First-principles data

formula  space group  case  theory  remark  result  measured
hexagonal MoTe2  -  Si interstitial  r²SCAN+rVV10 with HSE06 band edges  a lower state may be missing; a charge may not be stable  E(+1/0) - E_VBM 0.09 eV; E_CBM - E(+1/0) 1.10 eV  -
Si2ON2  Cmc21  interstitial Co  G₀W₀@r²SCAN + r²SCAN relaxation energies  a lower state may be missing; less sure for a partly filled d or f shell; the host's gap may be too narrow; not converged with the cell's size; not checked against measurements  E(-1/-2) - E_VBM 5.91 eV  -
monoclinic HfO2  P21/c  As on O's site, on the O site with 3 Hf neighbours at a mean 2.08 Å, net spin 0 μB at charge +1 and 1 μB at charge 0  DD-r²SCAN  it has rearranged away from the named sites; one charge is never the lowest (negative U)  E(+1/0) - E_VBM 3.97 eV; E_CBM - E(+1/0) 2.61 eV  -
diamond-cubic Ge  Fd-3m, cubic  F–vacancy complex (F_i–Va_Ge), spin-polarized, total moment 1 μB at charge state 0 and 2 μB at charge state -1  r2SCAN  the spin is unsure; depends on the cell's size; this method missed its lab check  E(0/-1) - E_VBM 0.17 eV; E_CBM - E(0/-1) 0.28 eV  -
rutile SnO2  -  P interstitial  HSE06 + a hydrogenic model with r²SCAN's band mass  a lower state may be missing; the host's gap may be too narrow; this method missed its lab check  E(+3/+2) - E_VBM 2.64 eV; E_CBM - E(+3/+2) 0.22 eV; E(+2/+1) - E_VBM 2.76 eV; E_CBM - E(+2/+1) 0.10 eV; E(+1/0) - E_VBM 2.84 eV; E_CBM - E(+1/0) 0.03 eV  -
Al_Hf in free-standing monolayer 1T-HfS2  -  -  dielectric-dependent range-separated hybrid r²SCAN  the defect holds the carrier little better than the perfect sheet does; such values missed their lab check  E(+2/+1) - E_VBM 0.04 eV; E_CBM - E(+2/+1) 3.02 eV; CTL (+2/+1) w.r.t. vacuum -7.46 eV  -
4H-SiC  -  Rh-for-Si substitution, hexagonal Si site, spin moment 1 μB in charge state 0 and 2 μB in charge state -1  r2SCAN  this method missed its lab check  E(0/-1) - E_VBM 1.83 eV; E_CBM - E(0/-1) 0.78 eV  -
interstitial aluminum within the layer of free-standing single-layer 2H-WSe2  -  -  r²SCAN+rVV10  the same atoms are lower as another defect; such values missed their lab check  E(+1/0) - E_VBM 0.22 eV; E_CBM - E(+1/0) 1.48 eV; CTL (+1/0) w.r.t. vacuum -5.12 eV; E(0/-1) - E_VBM 1.10 eV; E_CBM - E(0/-1) 0.60 eV; CTL (0/-1) w.r.t. vacuum -4.24 eV  -
diamond cubic Si  -  Ta interstitial, spin-polarized, total moment 1 μB at charge state 0 and 0 μB at charge state -1  HISS  this method missed its lab check  E(0/-1) - E_VBM 1.27 eV; E_CBM - E(0/-1) 0.15 eV  Si (Fd-3m): defect level below the conduction band 0.22 eV (for Ta, acceptor, probably interstitial)
tausonite (SrTiO3)  -  C-for-Ti substitution  r²SCAN with HSE06 band edges  the carriers may be the host's own; a charge may not be stable; the host's gap is unsure; the carriers probably lie mostly on the host's atoms  E(+4/0) - E_VBM 0.95 eV; E_CBM - E(+4/0) 2.38 eV  -
oxygen interstitial (O_i) in amorphous In-Ga oxide with In:Ga = 1:2  -  peroxo site, q = 0 geometry: d(O–Ga) = 1.95 Å, d(O–In) = 2.18 Å, d(O′–In) = 2.14 and 2.15 Å  r2SCAN  a learned potential made the glass; not checked against measurements, and a related check on crystals missed; one site in one model; includes a lasting rearrangement of the glass  E(0/-2) - E_VBM 1.13 eV  -
bixbyite In2O3  Ia-3  vacancy of In, on the In site with 6 O neighbours at a mean 2.18 Å, net spin 1 μB at charge -2 and 0 μB at charge -3, in a metastable form at charge -2  HSE06  one charge is never the lowest (negative U)  E(-2/-3) - E_VBM 1.74 eV; E_CBM - E(-2/-3) 0.86 eV  -
YAG (Y3Al5O12)  Ia-3d  Mg on Y's site  DD-RSH-CAM  a charge may not be stable; the carriers may be the host's own; the host's gap may be too wide; this method missed its lab check  E(+2/+1) - E_VBM 1.52 eV; E_CBM - E(+2/+1) 6.57 eV  -
β-Ga2O3  C2/m, monoclinic  Ar interstitial  DD-RSH-CAM  the carriers may be the host's own; a lower state may be missing; the guest may have taken a host atom's site; the host's gap may be too wide; this method missed its lab check  E(+2/0) - E_VBM 3.35 eV; E_CBM - E(+2/0) 2.39 eV  -
zinc-blende Ge0.5Si0.5  -  Al-for-Si substitution  r²SCAN with HSE06 band edges + a hydrogenic model with r²SCAN's band mass  this method missed its lab check  E(0/-1) - E_VBM 0.03 eV; E_CBM - E(0/-1) 1.06 eV  -
Al7BN8  Cm, monoclinic  C-for-N substitution, ordered alloy, substitution at a 2a site surrounded by 1 boron and 3 aluminum atoms, on average 1.83 Å away  r²SCAN with HSE06 band edges  an unsure finite-size correction; the host's gap may be too narrow; this method missed its lab check  E(+3/+2) - E_VBM 0.67 eV; E_CBM - E(+3/+2) 4.41 eV  -
Mo-site Zr paired with a neighbouring Se vacancy in free-standing ML 2H-MoSe2  -  -  rev-vdW-DF2  such values missed their lab check  E(+1/0) - E_VBM -0.21 eV; E_CBM - E(+1/0) 1.70 eV; CTL (+1/0) w.r.t. vacuum -5.74 eV; E(0/-1) - E_VBM 0.50 eV; E_CBM - E(0/-1) 1.00 eV; CTL (0/-1) w.r.t. vacuum -5.04 eV  -
Ta3N5  Cmcm  interstitial Al  DD-RSH-CAM + a hydrogenic model with r²SCAN's band mass  a lower state may be missing; this method missed its lab check  E(+3/+2) - E_VBM 2.27 eV; E_CBM - E(+3/+2) 0.03 eV; E(+2/+1) - E_VBM 2.29 eV; E_CBM - E(+2/+1) 0.01 eV; E(+1/0) - E_VBM 2.30 eV; E_CBM - E(+1/0) 0.00 eV  -
an extra Al atom in amorphous Y2Si2O7  -  mean over cells' lowest sites  DD-PBE0 on r²SCAN geometries  not checked against measurements; a learned potential made the glass; a charge between them is left out, as it didn't stay on the guest  E(+3/+1) - E_VBM 5.15 eV  -
baddeleyite (ZrO2)  -  Mg-for-Zr substitution  HSE06  the host's gap may be too narrow  E(0/-2) - E_VBM 1.38 eV; E_CBM - E(0/-2) 3.89 eV  -
Dy2O3  Ia-3, cubic  Si-for-O substitution  DD-RSH-CAM  the host's gap may be too wide; 4f levels left out  E(+5/+4) - E_VBM 3.37 eV; E_CBM - E(+5/+4) 3.37 eV; E(+4/+3) - E_VBM 4.09 eV; E_CBM - E(+4/+3) 2.64 eV; E(0/-2) - E_VBM 5.81 eV; E_CBM - E(0/-2) 0.92 eV  -
tungstenite (WS2)  P6_3/mmc, hexagonal  Pb-for-W substitution  G₀W₀@r²SCAN + r²SCAN+rVV10 relaxation energies  spin-orbit coupling matters here, and is left out; a lower state may be missing; not converged with the cell's size; not checked against measurements  E(0/-1) - E_VBM 0.32 eV  -
interstitial metal atom, Tl, in organosilicate low-k dielectric (SiCOH) with [CH3]/[Si] = 2/3  -  cell average, taking the minimum-energy configuration from each cell  r2SCAN  not checked against measurements; the glass is a bond-switching model; charge or spin leaves the guest in some cells; inside a band  E(+2/+1) - E_VBM -1.14 eV  -
zinc-blende BP  F-43m, cubic  Ru-for-B substitution  G₀W₀@r²SCAN + r²SCAN relaxation energies  less sure for a partly filled d or f shell; not converged with the cell's size; not checked against measurements  E(+1/0) - E_VBM 1.26 eV; E(0/-1) - E_VBM 1.90 eV  -
zinc-blende InP  F-43m, cubic  H–N complex (H_i–N_P), most stable geometry for each charge state  r2SCAN  -  E(+1/0) - E_VBM 0.99 eV; rate of change with pressure of ET − EV for the (+1/0) level -11 meV/GPa; pressure coefficient of EC − ε(+1/0) 96 meV/GPa  -
alpha-Al2O3  R-3c  Se on O's site  G₀W₀@r²SCAN + r²SCAN relaxation energies  a charge may not be stable; an unsure finite-size correction; the carriers may be the host's own; the host's gap may be too narrow; not converged with the cell's size; not checked against measurements  E(+6/+5) - E_VBM 0.63 eV  -
free-standing single layer of 1T-SnS2 with one adsorbed bismuth atom  -  -  rev-vdW-DF2  its spin or shape changed in this method; such values missed their lab check  E(+2/+1) - E_VBM -0.08 eV; E_CBM - E(+2/+1) 1.56 eV; CTL (+2/+1) w.r.t. vacuum -7.02 eV  -
N_O defect in a-In-Ga-O (In/Ga = 1/5)  -  on a threefold-coordinated O site with Ga (1.82, 1.85 Å) and In (2.13 Å) neighbors in the pristine host  HSE06  a learned potential made the glass; not checked against measurements, and a related check on crystals missed; one site in one model  E(+1/-1) - E_VBM 1.72 eV  -
beta-Si3N4  -  Pb-for-Si substitution  DD-RSH-CAM  spin-orbit coupling matters here, and is left out  E(0/-2) - E_VBM 4.06 eV; E_CBM - E(0/-2) 2.83 eV  -
alpha-quartz SiO2  P3_221, trigonal  B interstitial  r²SCAN with HSE06 band edges  a lower state may be missing; an unsure finite-size correction; the host's gap may be too narrow  E(+3/+1) - E_VBM 2.56 eV; E_CBM - E(+3/+1) 5.24 eV  -
substrate-free 1L 2H-MoS2 with one Zr adatom  -  -  r²SCAN+rVV10  such values missed their lab check  E(+2/+1) - E_VBM 0.19 eV; E_CBM - E(+2/+1) 1.58 eV; CTL (+2/+1) w.r.t. vacuum -5.97 eV  -
S on Sn's site in free-standing monolayer SnS (puckered)  -  -  dielectric-dependent range-separated hybrid r²SCAN  the same atoms are lower as another defect; an unsure charge correction; such values missed their lab check  E(0/-2) - E_VBM 1.45 eV; E_CBM - E(0/-2) 1.64 eV; CTL (0/-2) w.r.t. vacuum -4.22 eV  -